Nb5In (space group P4/mmm, No. 123), +1.2% biaxial strain in the (001) plane by r2SCAN+D3(BJ)-ATM -> DOS within ~0.2 eV of EF 0.731 states/eV per atom, E_strained − E_unstrained 4.284 meV/atom, average in-plane stress (tensile positive) 3.174 GPa
Mg2Zr2Zn (space group I4/mmm, No. 139) by DFT-PBEsol -> DOS within ~0.2 eV of EF 0.690 states/eV per atom, G_Hill 34.86 GPa, Hill-averaged Young's modulus 89.83 GPa, elastic constant C11 102.2 GPa, elastic constant C12 60.61 GPa, elastic constant C13 56.91 GPa
γ-titanium aluminide, +3.6% shear strain between [001] and [110] by hybrid DFT (HSE06) -> DOS within ~0.2 eV of EF 0.555 states/eV per atom, Fermi-surface average of vF 5.425 10⁵ m/s, E_strained − E_unstrained 8.352 meV/atom, σ_shear 4.626 GPa
Au3Pd (space group P63/mmc, No. 194), on the lattice of Au3Cu by hybrid DFT (HSE06) -> DOS within ~0.2 eV of EF 0.251 states/eV per atom
V2Pd (space group Fmmm) by DFT-PBEsol -> DOS within ~0.2 eV of EF 1.014 states/eV per atom, Fermi-surface average of vF 3.087 10⁵ m/s, G_Hill 61.55 GPa, Hill-averaged Young's modulus 168.4 GPa, direction-averaged Drude plasma frequency 4.979 eV, directionally averaged resistivity–mean free path product 7.685 10⁻¹⁶ Ω m²
Pb2ZrNbO6 (space group R3m, No. 160) by SOGGA -> DOS within ~0.2 eV of EF 0.388 states/eV per atom
CoCrN2 (space group P63mc, No. 186) by DFT (LDA) -> DOS within ~0.2 eV of EF 0.664 states/eV per atom
CaRu2Sb2 (space group I4/mmm, No. 139) by DFT-PBEsol -> DOS within ~0.2 eV of EF 0.366 states/eV per atom, G_Hill 40.72 GPa, Hill-averaged Young's modulus 107.9 GPa, elastic constant C11 167.6 GPa, elastic constant C12 81.97 GPa, elastic constant C13 67.93 GPa
B1 indium(III) nitride, +3% uniaxial strain along [110] by optB88-vdW -> DOS within ~0.2 eV of EF 0.191 states/eV per atom, Fermi-surface average of vF 2.767 10⁵ m/s, E_strained − E_unstrained 8.747 meV/atom, uniaxial stress (tension positive) 6.786 GPa
Ag5Al (space group P4/mmm, No. 123), at 1.5 GPa by MS-B86bl -> DOS within ~0.2 eV of EF 0.283 states/eV per atom
BaAu2P2 (space group I4/mmm) by AM05 -> DOS within ~0.2 eV of EF 0.223 states/eV per atom
BaTiAs2 (space group P63/mmc), on the lattice of BaHfAs2 by r2SCAN+SOC -> DOS within ~0.2 eV of EF 0.253 states/eV per atom